Computed values

Within r2SCAN, Pr2Ti2O5S2 (I4/mmm) is found to have a bulk modulus of 133 GPa. tetragonal cesium palladium antimonide CsPd9Sb4 (I4/mcm, tetragonal) (ISPIN = 1) was studied in r2SCAN, where its density equals 9.63 g/cm³, its cohesive energy equals 3.78 eV/atom and its states at Fermi level equals 0.584 per eV per atom.